Relaxed structures from a DFT study of Ru(Me-amd)2(CO)2 adsorbed on Al-terminated RuAl(100) precovered with 14.9 Al per nm²

They can include metastable forms and reference structures, such as a clean host or a free molecule. Learned potentials proposed many of the starting structures, and made any amorphous part.

A slab (Al96C10H18N4O2Ru55), relaxed in rev-vdW-DF2 with the first 72 atoms held:
185
Lattice="12.6974 0 0 0 12.6974 0 0 0 30" pbc="T T F"
Al 0 0 6
Al 4.233 0 6
Al 8.465 0 6
Al 2.116 2.116 6
Al 6.349 2.116 6
Al 10.581 2.116 6
Al 0 4.233 6
Al 4.233 4.233 6
Al 8.465 4.233 6
Al 2.116 6.349 6
Al 6.349 6.349 6
Al 10.581 6.349 6
Al 0 8.465 6
Al 4.233 8.465 6
Al 8.465 8.465 6
Al 2.116 10.581 6
Al 6.349 10.581 6
Al 10.581 10.581 6
Ru 2.116 0 7.496
Ru 6.349 0 7.496
Ru 10.581 0 7.496
Ru 0 2.116 7.496
Ru 4.233 2.116 7.496
Ru 8.465 2.116 7.496
Ru 2.116 4.233 7.496
Ru 6.349 4.233 7.496
Ru 10.581 4.233 7.496
Ru 0 6.349 7.496
Ru 4.233 6.349 7.496
Ru 8.465 6.349 7.496
Ru 2.116 8.465 7.496
Ru 6.349 8.465 7.496
Ru 10.581 8.465 7.496
Ru 0 10.581 7.496
Ru 4.233 10.581 7.496
Ru 8.465 10.581 7.496
Al 0 0 8.993
Al 4.233 0 8.993
Al 8.465 0 8.993
Al 2.116 2.116 8.993
Al 6.349 2.116 8.993
Al 10.581 2.116 8.993
Al 0 4.233 8.993
Al 4.233 4.233 8.993
Al 8.465 4.233 8.993
Al 2.116 6.349 8.993
Al 6.349 6.349 8.993
Al 10.581 6.349 8.993
Al 0 8.465 8.993
Al 4.233 8.465 8.993
Al 8.465 8.465 8.993
Al 2.116 10.581 8.993
Al 6.349 10.581 8.993
Al 10.581 10.581 8.993
Ru 2.116 0 10.489
Ru 6.349 0 10.489
Ru 10.581 0 10.489
Ru 0 2.116 10.489
Ru 4.233 2.116 10.489
Ru 8.465 2.116 10.489
Ru 2.116 4.233 10.489
Ru 6.349 4.233 10.489
Ru 10.581 4.233 10.489
Ru 0 6.349 10.489
Ru 4.233 6.349 10.489
Ru 8.465 6.349 10.489
Ru 2.116 8.465 10.489
Ru 6.349 8.465 10.489
Ru 10.581 8.465 10.489
Ru 0 10.581 10.489
Ru 4.233 10.581 10.489
Ru 8.465 10.581 10.489
Al 4.215 0.019 11.95
Al 6.333 2.133 11.948
Al 10.604 2.125 11.937
Al 12.674 8.47 11.939
Al 2.108 10.605 11.939
Al 8.462 12.672 11.937
Al 0.027 0.017 11.956
Al 2.118 2.122 11.986
Al 0.019 4.213 11.955
Al 4.23 4.234 11.986
Al 8.453 4.248 11.95
Al 2.137 6.328 11.953
Al 6.35 6.349 11.985
Al 10.562 6.367 11.957
Al 4.253 8.443 11.95
Al 8.463 8.463 11.989
Al 6.365 10.559 11.954
Al 10.559 10.557 11.961
Ru 8.484 2.1 13.449
Ru 12.695 6.35 13.445
Ru 2.11 8.476 13.437
Ru 10.599 12.688 13.427
Ru 10.586 4.23 13.469
Ru 4.214 10.579 13.45
Ru 12.686 10.596 13.469
Ru 6.35 12.695 13.452
Ru 2.105 0.01 13.567
Ru 0.003 2.1 13.568
Ru 4.226 2.125 13.568
Ru 2.119 4.228 13.59
Ru 6.348 4.241 13.557
Ru 4.242 6.337 13.573
Ru 8.467 6.348 13.576
Ru 6.353 8.45 13.573
Ru 10.577 8.486 13.577
Ru 8.467 10.573 13.597
Al 6.405 2.08 14.747
Al 8.496 0.038 14.755
Al 10.559 2.093 14.771
Al 8.507 4.17 14.763
Al 12.658 4.271 14.78
Al 10.63 6.331 14.789
Al 2.068 6.415 14.765
Al 0.041 8.455 14.753
Al 4.174 8.507 14.768
Al 2.1 10.549 14.781
Al 6.274 10.611 14.76
Al 4.267 12.655 14.759
Al 2.113 2.123 14.921
Al 4.244 4.228 14.923
Al 6.355 6.339 14.926
Al 8.466 8.436 14.917
Al 10.614 10.645 14.875
Al 12.657 12.667 14.885
Al 8.29 10.686 16.51
Al 4.459 1.946 16.643
Al 12.555 2.197 16.646
Al 10.617 4.211 16.648
Al 4.079 6.503 16.644
Al 10.727 8.477 16.627
Al 2.252 12.602 16.592
Al 6.359 12.682 16.607
Al 8.518 2.043 16.665
Al 6.538 4.049 16.667
Al 1.951 4.445 16.656
Al 8.641 6.092 16.706
Al 12.669 6.387 16.716
Al 2.08 8.488 16.713
Al 6.138 8.622 16.666
Al 0.031 10.458 16.659
Al 4.194 10.599 16.714
Al 10.549 0.035 16.87
Al 2.188 2.173 18.082
Al 4.251 4.229 18.138
Al 8.425 8.393 18.089
Al 6.335 6.321 18.172
O 12.577 11.201 18.321
Al 0.257 0.32 18.633
C 11.221 11.85 18.619
Al 9.623 10.652 18.776
H 10.463 2.673 19.427
H 6.521 12.683 19.664
H 7.041 1.686 19.757
H 2.61 10.962 19.828
H 8.759 2.873 19.932
H 12.076 8.834 20.142
C 7.138 0.7 20.23
C 9.718 2.401 20.194
C 8.559 0.244 20.271
N 9.634 0.964 20.295
N 8.917 11.581 20.386
N 0.412 0.028 20.604
Ru 11.021 12.167 20.755
H 7.04 10.668 20.867
C 2.248 10.976 20.874
C 0.818 11.395 20.891
N 12.455 10.673 21.036
C 12.402 9.234 21.119
H 2.098 1.192 21.23
H 0.541 2.042 21.176
H 10.067 2.806 21.159
H 6.728 0.769 21.253
H 2.394 9.977 21.3
C 8.061 10.772 21.271
C 1.018 1.085 21.427
H 0.673 8.782 21.377
H 8.491 9.764 21.35
H 2.874 11.692 21.426
H 11.652 8.944 21.869
H 8.013 11.212 22.279
H 0.854 0.883 22.497
C 10.814 12.406 22.605
O 10.692 12.539 23.76

A slab (Al96C10H18N4O2Ru55), relaxed in rev-vdW-DF2 with the first 72 atoms held:
185
Lattice="12.6974 0 0 0 12.6974 0 0 0 30" pbc="T T F"
Al 0 0 6
Al 4.233 0 6
Al 8.465 0 6
Al 2.116 2.116 6
Al 6.349 2.116 6
Al 10.581 2.116 6
Al 0 4.233 6
Al 4.233 4.233 6
Al 8.465 4.233 6
Al 2.116 6.349 6
Al 6.349 6.349 6
Al 10.581 6.349 6
Al 0 8.465 6
Al 4.233 8.465 6
Al 8.465 8.465 6
Al 2.116 10.581 6
Al 6.349 10.581 6
Al 10.581 10.581 6
Ru 2.116 0 7.496
Ru 6.349 0 7.496
Ru 10.581 0 7.496
Ru 0 2.116 7.496
Ru 4.233 2.116 7.496
Ru 8.465 2.116 7.496
Ru 2.116 4.233 7.496
Ru 6.349 4.233 7.496
Ru 10.581 4.233 7.496
Ru 0 6.349 7.496
Ru 4.233 6.349 7.496
Ru 8.465 6.349 7.496
Ru 2.116 8.465 7.496
Ru 6.349 8.465 7.496
Ru 10.581 8.465 7.496
Ru 0 10.581 7.496
Ru 4.233 10.581 7.496
Ru 8.465 10.581 7.496
Al 0 0 8.993
Al 4.233 0 8.993
Al 8.465 0 8.993
Al 2.116 2.116 8.993
Al 6.349 2.116 8.993
Al 10.581 2.116 8.993
Al 0 4.233 8.993
Al 4.233 4.233 8.993
Al 8.465 4.233 8.993
Al 2.116 6.349 8.993
Al 6.349 6.349 8.993
Al 10.581 6.349 8.993
Al 0 8.465 8.993
Al 4.233 8.465 8.993
Al 8.465 8.465 8.993
Al 2.116 10.581 8.993
Al 6.349 10.581 8.993
Al 10.581 10.581 8.993
Ru 2.116 0 10.489
Ru 6.349 0 10.489
Ru 10.581 0 10.489
Ru 0 2.116 10.489
Ru 4.233 2.116 10.489
Ru 8.465 2.116 10.489
Ru 2.116 4.233 10.489
Ru 6.349 4.233 10.489
Ru 10.581 4.233 10.489
Ru 0 6.349 10.489
Ru 4.233 6.349 10.489
Ru 8.465 6.349 10.489
Ru 2.116 8.465 10.489
Ru 6.349 8.465 10.489
Ru 10.581 8.465 10.489
Ru 0 10.581 10.489
Ru 4.233 10.581 10.489
Ru 8.465 10.581 10.489
Al 4.213 0.018 11.948
Al 6.327 2.133 11.941
Al 10.606 2.089 11.947
Al 0.022 4.217 11.945
Al 8.448 4.257 11.944
Al 2.131 6.328 11.94
Al 10.557 6.365 11.949
Al 4.253 8.456 11.944
Al 12.67 8.484 11.941
Al 2.103 10.608 11.946
Al 6.358 10.556 11.949
Al 8.492 12.675 11.942
Al 0.004 0.011 11.98
Al 2.12 2.118 11.99
Al 4.227 4.226 11.978
Al 6.357 6.355 11.979
Al 8.46 8.458 11.986
Al 10.576 10.58 11.977
Ru 8.475 2.106 13.425
Ru 10.578 4.216 13.438
Ru 0.001 6.36 13.437
Ru 2.105 8.481 13.425
Ru 6.352 12.695 13.426
Ru 6.344 4.236 13.538
Ru 4.239 6.346 13.528
Ru 4.223 10.583 13.463
Ru 8.47 10.574 13.537
Ru 12.687 10.6 13.525
Ru 2.117 0.002 13.569
Ru 0.008 2.117 13.565
Ru 4.231 2.122 13.582
Ru 2.125 4.23 13.581
Ru 8.455 6.356 13.593
Ru 6.343 8.463 13.585
Ru 10.572 8.467 13.576
Ru 10.6 12.689 13.592
Al 6.416 2.074 14.748
Al 12.646 4.283 14.745
Al 2.09 6.419 14.739
Al 8.417 0.029 14.759
Al 10.538 2.142 14.788
Al 8.497 4.167 14.753
Al 10.627 6.285 14.753
Al 0.047 8.459 14.767
Al 4.16 8.495 14.756
Al 2.116 10.536 14.798
Al 6.328 10.636 14.772
Al 4.289 12.653 14.764
Al 0.026 0.003 14.9
Al 2.12 2.115 14.923
Al 4.25 4.25 14.902
Al 6.325 6.335 14.898
Al 8.443 8.485 14.918
Al 10.582 10.573 14.879
Al 4.42 1.956 16.593
Al 1.961 4.42 16.57
Al 8.591 6.179 16.594
Al 0 6.37 16.576
Al 10.668 8.325 16.571
Al 6.133 8.604 16.624
Al 4.21 10.582 16.65
Al 8.491 2.085 16.704
Al 12.572 2.348 16.684
Al 6.528 4.075 16.667
Al 10.556 4.217 16.682
Al 4.07 6.522 16.668
Al 2.082 8.477 16.737
Al 8.426 10.708 16.688
Al 2.296 12.564 16.685
Al 6.377 12.681 16.692
Al 10.413 12.68 16.66
Al 12.694 10.339 16.891
Al 2.194 2.203 18.045
Al 12.671 0.055 18.081
Al 4.22 4.223 18.106
Al 8.367 8.404 18.09
Al 6.34 6.342 18.172
Al 10.773 9.711 18.87
H 12.446 7.146 19.224
O 8.307 0.029 19.71
H 10.947 6.3 19.675
C 11.684 7.053 20.014
N 12.502 0.115 20.072
C 9.305 12.228 20.055
H 11.64 2.028 20.213
N 11.103 8.364 20.249
H 0.718 2.049 20.349
H 2.846 11.58 20.256
H 2.436 0.597 20.456
C 12.505 1.49 20.627
Ru 10.86 11.485 20.727
C 0.772 11.942 20.658
H 1.273 9.064 20.772
C 2.217 12.285 20.826
H 12.198 6.658 20.908
N 0.199 10.846 21.03
C 10.254 8.56 21.276
N 9.831 9.797 21.514
H 8.882 6.936 21.563
C 0.924 9.723 21.585
H 12.414 1.456 21.723
H 2.515 12.217 21.885
C 9.745 7.393 22.079
H 8.173 10.924 22.115
H 10.514 6.617 22.168
H 0.249 9.141 22.223
H 1.797 10.045 22.174
H 7.977 9.184 22.373
C 8.701 10.011 22.414
C 10.648 12.364 22.434
H 9.43 7.686 23.086
O 10.254 0.163 23.408
H 9.03 10.146 23.459

A slab (Al96C10H18N4O2Ru55), relaxed in rev-vdW-DF2 with the first 72 atoms held:
185
Lattice="12.6974 0 0 0 12.6974 0 0 0 30" pbc="T T F"
Al 0 0 6
Al 4.233 0 6
Al 8.465 0 6
Al 2.116 2.116 6
Al 6.349 2.116 6
Al 10.581 2.116 6
Al 0 4.233 6
Al 4.233 4.233 6
Al 8.465 4.233 6
Al 2.116 6.349 6
Al 6.349 6.349 6
Al 10.581 6.349 6
Al 0 8.465 6
Al 4.233 8.465 6
Al 8.465 8.465 6
Al 2.116 10.581 6
Al 6.349 10.581 6
Al 10.581 10.581 6
Ru 2.116 0 7.496
Ru 6.349 0 7.496
Ru 10.581 0 7.496
Ru 0 2.116 7.496
Ru 4.233 2.116 7.496
Ru 8.465 2.116 7.496
Ru 2.116 4.233 7.496
Ru 6.349 4.233 7.496
Ru 10.581 4.233 7.496
Ru 0 6.349 7.496
Ru 4.233 6.349 7.496
Ru 8.465 6.349 7.496
Ru 2.116 8.465 7.496
Ru 6.349 8.465 7.496
Ru 10.581 8.465 7.496
Ru 0 10.581 7.496
Ru 4.233 10.581 7.496
Ru 8.465 10.581 7.496
Al 0 0 8.993
Al 4.233 0 8.993
Al 8.465 0 8.993
Al 2.116 2.116 8.993
Al 6.349 2.116 8.993
Al 10.581 2.116 8.993
Al 0 4.233 8.993
Al 4.233 4.233 8.993
Al 8.465 4.233 8.993
Al 2.116 6.349 8.993
Al 6.349 6.349 8.993
Al 10.581 6.349 8.993
Al 0 8.465 8.993
Al 4.233 8.465 8.993
Al 8.465 8.465 8.993
Al 2.116 10.581 8.993
Al 6.349 10.581 8.993
Al 10.581 10.581 8.993
Ru 2.116 0 10.489
Ru 6.349 0 10.489
Ru 10.581 0 10.489
Ru 0 2.116 10.489
Ru 4.233 2.116 10.489
Ru 8.465 2.116 10.489
Ru 2.116 4.233 10.489
Ru 6.349 4.233 10.489
Ru 10.581 4.233 10.489
Ru 0 6.349 10.489
Ru 4.233 6.349 10.489
Ru 8.465 6.349 10.489
Ru 2.116 8.465 10.489
Ru 6.349 8.465 10.489
Ru 10.581 8.465 10.489
Ru 0 10.581 10.489
Ru 4.233 10.581 10.489
Ru 8.465 10.581 10.489
Al 4.222 0.026 11.943
Al 10.629 2.074 11.943
Al 0.029 4.199 11.948
Al 8.416 4.266 11.948
Al 2.122 6.324 11.936
Al 10.55 6.384 11.948
Al 4.241 8.446 11.925
Al 12.663 8.48 11.941
Al 2.094 10.602 11.932
Al 6.375 10.577 11.937
Al 12.694 0.019 11.993
Al 2.116 2.114 11.993
Al 6.338 2.14 11.952
Al 4.237 4.229 11.988
Al 6.353 6.331 11.983
Al 8.474 8.466 11.988
Al 10.571 10.581 11.989
Al 8.492 12.671 11.952
Ru 8.499 2.121 13.402
Ru 10.567 4.207 13.369
Ru 12.676 6.344 13.445
Ru 2.099 8.463 13.421
Ru 4.226 10.581 13.416
Ru 6.378 0.008 13.463
Ru 4.218 6.346 13.534
Ru 6.34 8.463 13.507
Ru 12.682 10.599 13.527
Ru 10.591 0.019 13.582
Ru 4.276 2.129 13.567
Ru 2.105 4.222 13.557
Ru 6.345 4.236 13.643
Ru 8.45 6.343 13.617
Ru 10.565 8.462 13.601
Ru 8.48 10.595 13.58
Ru 2.104 12.692 13.563
Ru 0 2.098 13.693
Al 2.065 6.388 14.741
Al 0.041 8.45 14.746
Al 4.182 8.508 14.725
Al 2.135 10.525 14.742
Al 6.301 10.596 14.725
Al 4.279 12.652 14.718
Al 8.477 0.094 14.817
Al 6.49 2.068 14.797
Al 10.492 2.189 14.836
Al 8.546 4.145 14.796
Al 12.6 4.293 14.753
Al 10.612 6.229 14.754
Al 2.199 2.105 14.868
Al 4.189 4.255 14.914
Al 6.289 6.4 14.883
Al 8.416 8.494 14.887
Al 10.597 10.6 14.906
Al 12.68 12.635 14.981
Al 0.013 2.181 16.51
Al 8.502 6.224 16.506
Al 10.701 8.282 16.538
Al 6.325 12.624 16.534
Al 4.426 1.943 16.589
Al 6.456 4.177 16.557
Al 1.859 4.341 16.576
Al 12.673 6.353 16.568
Al 2.092 8.469 16.619
Al 4.211 10.564 16.609
Al 8.325 10.747 16.597
Al 2.365 12.523 16.59
Al 4.03 6.591 16.66
Al 6.089 8.644 16.672
O 10.823 2.658 16.777
Al 0.128 10.359 16.787
Al 10.405 12.615 17.034
Al 10.502 4.516 17.06
Al 7.934 2.092 17.363
C 9.898 1.761 17.647
Al 4.113 4.271 18.007
Al 8.38 8.462 18.034
Al 0.237 0.001 18.108
Al 2.198 2.087 18.077
Al 6.274 6.383 18.184
Al 10.493 10.269 18.271
N 10.555 4.422 19.041
N 7.582 1.806 19.293
H 10.537 6.567 19.321
H 8.956 5.741 19.417
H 0.079 5.927 19.451
H 5.467 1.986 19.624
H 6.4 3.507 19.645
H 5.937 12.383 19.565
Ru 9.678 2.444 19.695
C 11.771 4.04 19.682
C 10.02 5.656 19.673
H 1.155 4.559 19.825
C 7.87 0.556 19.893
C 6.42 2.448 19.937
H 7.224 11.205 19.928
C 0.166 4.998 20.03
N 11.675 2.812 20.069
N 9.114 0.54 20.241
C 6.838 12.208 20.171
H 10.759 12.025 20.681
H 12.629 1.094 20.784
H 10.102 5.596 20.77
H 0.938 2.563 20.852
C 12.612 2.177 20.971
H 6.502 2.398 21.035
H 0.126 5.25 21.104
H 9.179 11.286 21.076
C 9.747 12.228 21.059
H 6.548 12.212 21.235
C 9.226 3.097 21.401
H 12.274 2.352 22.008
H 9.832 12.618 22.088
O 8.892 3.499 22.447

A slab (Al96C10H18N4O2Ru55), relaxed in rev-vdW-DF2 with the first 72 atoms held:
185
Lattice="12.6974 0 0 0 12.6974 0 0 0 30" pbc="T T F"
Al 0 0 6
Al 4.233 0 6
Al 8.465 0 6
Al 2.116 2.116 6
Al 6.349 2.116 6
Al 10.581 2.116 6
Al 0 4.233 6
Al 4.233 4.233 6
Al 8.465 4.233 6
Al 2.116 6.349 6
Al 6.349 6.349 6
Al 10.581 6.349 6
Al 0 8.465 6
Al 4.233 8.465 6
Al 8.465 8.465 6
Al 2.116 10.581 6
Al 6.349 10.581 6
Al 10.581 10.581 6
Ru 2.116 0 7.496
Ru 6.349 0 7.496
Ru 10.581 0 7.496
Ru 0 2.116 7.496
Ru 4.233 2.116 7.496
Ru 8.465 2.116 7.496
Ru 2.116 4.233 7.496
Ru 6.349 4.233 7.496
Ru 10.581 4.233 7.496
Ru 0 6.349 7.496
Ru 4.233 6.349 7.496
Ru 8.465 6.349 7.496
Ru 2.116 8.465 7.496
Ru 6.349 8.465 7.496
Ru 10.581 8.465 7.496
Ru 0 10.581 7.496
Ru 4.233 10.581 7.496
Ru 8.465 10.581 7.496
Al 0 0 8.993
Al 4.233 0 8.993
Al 8.465 0 8.993
Al 2.116 2.116 8.993
Al 6.349 2.116 8.993
Al 10.581 2.116 8.993
Al 0 4.233 8.993
Al 4.233 4.233 8.993
Al 8.465 4.233 8.993
Al 2.116 6.349 8.993
Al 6.349 6.349 8.993
Al 10.581 6.349 8.993
Al 0 8.465 8.993
Al 4.233 8.465 8.993
Al 8.465 8.465 8.993
Al 2.116 10.581 8.993
Al 6.349 10.581 8.993
Al 10.581 10.581 8.993
Ru 2.116 0 10.489
Ru 6.349 0 10.489
Ru 10.581 0 10.489
Ru 0 2.116 10.489
Ru 4.233 2.116 10.489
Ru 8.465 2.116 10.489
Ru 2.116 4.233 10.489
Ru 6.349 4.233 10.489
Ru 10.581 4.233 10.489
Ru 0 6.349 10.489
Ru 4.233 6.349 10.489
Ru 8.465 6.349 10.489
Ru 2.116 8.465 10.489
Ru 6.349 8.465 10.489
Ru 10.581 8.465 10.489
Ru 0 10.581 10.489
Ru 4.233 10.581 10.489
Ru 8.465 10.581 10.489
Al 4.212 0.015 11.948
Al 10.596 2.099 11.938
Al 0.023 4.213 11.943
Al 2.123 6.327 11.936
Al 4.25 8.455 11.933
Al 12.676 8.48 11.942
Al 2.102 10.602 11.941
Al 6.368 10.565 11.942
Al 8.481 12.681 11.94
Al 0.005 0.002 11.973
Al 2.12 2.122 11.985
Al 6.326 2.149 11.958
Al 4.236 4.207 11.982
Al 8.429 4.258 11.959
Al 6.374 6.343 11.981
Al 10.564 6.372 11.95
Al 8.465 8.457 11.985
Al 10.579 10.577 11.975
Ru 6.351 0 13.435
Ru 8.45 2.126 13.444
Ru 10.579 4.23 13.423
Ru 0.025 6.342 13.447
Ru 2.12 8.462 13.44
Ru 4.238 10.562 13.445
Ru 4.236 6.331 13.454
Ru 12.686 10.594 13.543
Ru 10.585 12.695 13.534
Ru 2.113 0.015 13.568
Ru 0.012 2.108 13.553
Ru 4.229 2.12 13.566
Ru 2.123 4.233 13.598
Ru 8.459 6.35 13.601
Ru 6.349 8.465 13.561
Ru 10.57 8.47 13.572
Ru 8.472 10.572 13.563
Ru 6.313 4.264 13.696
Al 8.434 0.042 14.742
Al 10.543 2.15 14.739
Al 10.657 6.298 14.745
Al 0.037 8.429 14.729
Al 2.153 10.548 14.725
Al 4.282 12.636 14.745
Al 6.379 2.054 14.789
Al 8.532 4.179 14.782
Al 12.635 4.265 14.755
Al 2.143 6.402 14.783
Al 4.19 8.44 14.76
Al 6.311 10.627 14.764
Al 12.687 0.001 14.894
Al 2.121 2.111 14.922
Al 4.177 4.262 14.936
Al 6.283 6.415 14.89
Al 8.461 8.478 14.915
Al 10.585 10.597 14.893
Al 2.065 8.523 16.541
Al 8.453 2.117 16.62
Al 12.525 2.266 16.627
Al 6.438 4.201 16.643
Al 1.91 4.363 16.622
Al 8.685 6.229 16.56
Al 10.761 8.317 16.61
Al 6.22 8.594 16.619
Al 0.129 10.45 16.613
Al 4.231 10.548 16.641
Al 8.331 10.763 16.637
Al 2.277 12.515 16.613
Al 10.419 0.164 16.661
Al 4.391 1.822 16.676
Al 10.588 4.221 16.678
Al 0.018 6.358 16.66
Al 6.384 12.683 16.681
Al 4.033 6.639 16.983
Al 0.01 0.003 18.142
Al 2.09 2.05 18.092
Al 4.146 4.052 18.07
Al 8.53 8.492 18.08
Al 10.594 10.583 18.167
Al 6.751 6.358 18.383
H 8.794 3.798 19.096
C 3.97 6.592 19.131
H 7.119 3.189 19.168
H 5.225 9.131 19.218
H 1.871 7.079 19.302
H 2.936 8.487 19.274
N 5.334 7.031 19.621
C 7.874 3.779 19.707
H 1.802 4.77 19.669
N 3.92 5.158 19.704
H 9.927 5.837 19.734
C 2.841 7.46 19.658
N 7.341 5.133 19.939
C 5.442 8.435 20.052
C 2.653 4.776 20.374
H 6.474 8.632 20.374
H 8.088 3.274 20.664
H 2.767 3.755 20.766
C 9.602 5.942 20.78
H 2.801 7.519 20.761
C 8.114 5.862 20.867
H 4.759 8.665 20.883
Ru 5.516 5.548 21.106
H 2.412 5.442 21.212
H 9.98 6.898 21.166
H 10.063 5.128 21.366
N 7.335 6.36 21.776
C 5.582 3.948 22.112
C 4.404 6.3 22.396
O 5.583 2.95 22.699
H 8.759 7.571 22.778
C 7.717 7.231 22.862
H 7.054 8.109 22.878
O 3.865 6.787 23.304
H 7.59 6.701 23.818
